Q: What does WC give for the Ta2NbSi6(001) surface (C222) (6.6 Å thick film)?
A: The density of states within about 0.2 eV of the Fermi level is 0.822 states/eV per atom.

Task: estimate the DFT (LDA) result for the fluorite-type CoSi2(111) surface (Fm-3m) (9.3 Å thick film).
Answer: density of states within about 0.2 eV of the Fermi level 0.714 states/eV per atom

Q: What does DFT-PBE give for the (110) surface of ScVGe4 (F222) (8.8 Å film)?
A: The density of states within about 0.2 eV of the Fermi level is 0.717 states/eV per atom.

Q: What does PBE+D3(BJ) give for the MgAg2Al(110) surface (Fm-3m) (9.2 Å thick film)?
A: The density of states within about 0.2 eV of the Fermi level is 0.348 states/eV per atom.

Q: What does WC give for the Au(111) surface (21.2 Å thick film)?
A: The density of states within about 0.2 eV of the Fermi level is 0.303 states/eV per atom.

Q: What does DFT-PBE give for the Sr2Pb3(100) surface (P4/mbm) (16.9 Å thick film)?
A: The density of states within about 0.2 eV of the Fermi level is 0.587 states/eV per atom.

Task: estimate the DFT-PBE result for the (001) surface of In (Fm-3m) (16.8 Å film) (remark: doubtful).
Answer: density of states within about 0.2 eV of the Fermi level 0.557 states/eV per atom

Task: estimate the DFT-r2SCAN result for the (10-10) surface of CdMn3Te4 (P-3m1) (7.3 Å film) (remark: not the ground state).
Answer: density of states within about 0.2 eV of the Fermi level 0.505 states/eV per atom, spin polarisation near the Fermi level -12.42 % and largest spin moment on one atom 4.323 μB

Q: What does DFT (LDA) give for a (100) film of K2Au3 (about 7 Å thick) (remark: doubtful)?
A: The density of states within about 0.2 eV of the Fermi level is 0.331 states/eV per atom.

Q: What does DFT-PBEsol give for the C54 TiGe2(001) surface (Fddd) (11.0 Å thick film)?
A: The density of states within about 0.2 eV of the Fermi level is 0.755 states/eV per atom.

Task: estimate the optB88-vdW result for the FePt2Ni(110) surface (Pmmm) (8.6 Å thick film).
Answer: density of states within about 0.2 eV of the Fermi level 1.080 states/eV per atom, spin polarisation near the Fermi level -50.35 % and largest spin moment on one atom 3.168 μB

Q: What does DFT-PBE give for the ordered Ta0.2Nb0.8N(001) surface (I4/m) (4.3 Å thick film) (remark: doubtful)?
A: The density of states within about 0.2 eV of the Fermi level is 0.540 states/eV per atom.

Task: estimate the DFT-PBEsol result for the Co2PtCu(110) surface (Pmmm) (4.2 Å thick film).
Answer: density of states within about 0.2 eV of the Fermi level 1.088 states/eV per atom, spin polarisation near the Fermi level -64.57 % and largest spin moment on one atom 1.818 μB

Q: What does DFT-r2SCAN give for the MnP-type CrP(100) surface (7.9 Å thick film) (remark: doubtful)?
A: The density of states within about 0.2 eV of the Fermi level is 0.926 states/eV per atom.

Task: estimate the DFT-PBEsol result for the ZrTa2Ga9(100) surface (C2/m) (6.9 Å thick film).
Answer: density of states within about 0.2 eV of the Fermi level 0.633 states/eV per atom

Task: estimate the DFT-PBEsol result for the (11-20) surface of RuIr (P-6m2) (6.8 Å film).
Answer: density of states within about 0.2 eV of the Fermi level 1.436 states/eV per atom

Q: What does DFT (LDA) give for the TiNbB2(010) surface (Amm2) (8.2 Å thick film)?
A: The density of states within about 0.2 eV of the Fermi level is 0.737 states/eV per atom.

Q: What does rSCAN give for the NiCu5(110) surface (P4/mmm) (7.1 Å thick film) (remark: doubtful)?
A: The density of states within about 0.2 eV of the Fermi level is 0.440 states/eV per atom.

Q: What does rSCAN give for the (100) surface of CoCuSi2 (Pmn21) (10.2 Å film)?
A: The density of states within about 0.2 eV of the Fermi level is 0.435 states/eV per atom.

Q: What does DFT-r2SCAN give for the AgAl3(110) surface (P2/c) (14.3 Å thick film)?
A: The density of states within about 0.2 eV of the Fermi level is 0.296 states/eV per atom.

Task: estimate the DFT (LDA) result for AlSb (R-3m).
Answer: density of states within about 0.2 eV of the Fermi level 0.455 states/eV per atom and mean Fermi velocity 10.46 10⁵ m/s

Q: What does DFT-PBEsol give for the W2Mo5(100) surface (C2/m) (14.0 Å thick film)?
A: The density of states within about 0.2 eV of the Fermi level is 0.750 states/eV per atom.

Q: What does DFT-PBEsol give for the NiAl2(10-10) surface (P-3m1) (12.0 Å thick film) (remark: doubtful)?
A: The density of states within about 0.2 eV of the Fermi level is 0.426 states/eV per atom.

Task: estimate the DFT-r2SCAN result for the (001) surface of MoSi2-type Hf2Cu (I4/mmm) (16.8 Å film).
Answer: density of states within about 0.2 eV of the Fermi level 1.296 states/eV per atom